Sn8RhIr5 (No. 1) by r²SCAN → ΔEf -0.2 eV atom⁻¹
Pt2PdTe6 (P-31m) by SevenNet-0 (machine-learned potential) → ΔEf -0.4 eV atom⁻¹
GaZn2PN4 (No. 31) by r²SCAN → ΔEf -0.6 eV atom⁻¹
AlZn5Ag4 (No. 123) by PET-OMat-S (machine-learned potential) → ΔEf 0.0 eV atom⁻¹
SnSi3CGe3 (No. 25) by HSE → ΔEf 0.3 eV atom⁻¹
IrCs2ClBr5 (No. 107) by LDA (remark: doubtful: it includes the strain energy of another functional's geometry) → ΔEf -1.4 eV atom⁻¹
LaInOSe2 (P4/nmm) by GGA-PBEsol → ΔEf -1.8 eV atom⁻¹
In9Rb2Cs (No. 119) by PET-MAD-S 1.6 (machine-learned potential) → ΔEf -0.3 eV atom⁻¹